{"compound": "TbCuS2", "space_group": "No. 14", "method": "r²SCAN", "electron-phonon coupling λ with 0.05 holes per atom in r2SCAN": 0.268, "logarithmic mean energy of the phonons that couple with 0.05 holes per atom in r2SCAN [meV]": 15.7, "superconducting temperature by anisotropic theory with 0.05 holes per atom in r2SCAN [K]": 0.0, "superconducting temperature with 0.05 holes per atom in r2SCAN [K]": 0.0}